Computed values

## methylated amorphous SiO2 (a model of SiOCH), with 2.8 Si-CH3 and 1.4 OH per nm², reaction O-H* + Ru(PhEt)(Et-chd) → O-Ru(PhEt)(Et-chd·H)* (Ru(PhEt)(Et-chd) = (1-ethyl-1,4-cyclohexadiene)(ethylbenzene)ruthenium) at a full inhibitor layer of bis(dimethylamino)dimethylsilane (bound by SiMe2(NMe2)2 + H* → SiC4H12N* + C2H7N; 0.7 per nm²), 1.45 nm² cell
rev-vdW-DF2//r2SCAN+rVV10 results
remark: not checked against measurements; one patch of a glass that a learned potential made; the slab may have a lower form
saddle-point energy relative to the isolated reactants: 1.20 eV
ΔE‡ (from the adsorbed state): 1.86 eV
inhibitor-induced shift in transition-state energy (inhibited minus uninhibited surface, each at its best site): 0.66 eV
adsorbed-product state energy with respect to the isolated reactants: 0.02 eV